{"compound": "In2Al5PAs6", "space_group": "Cm, no. 8", "system": "+5.4% [100]/[010] shear strain", "method": "HSE06@PBE", "calculated smallest direct gap [eV]": 1.825}
{"compound": "Li3In", "space_group": "I4/mmm, no. 139", "system": "in the unit cell of Li3Al", "method": "GGA-PBE", "calculated band gap [eV]": 0.00}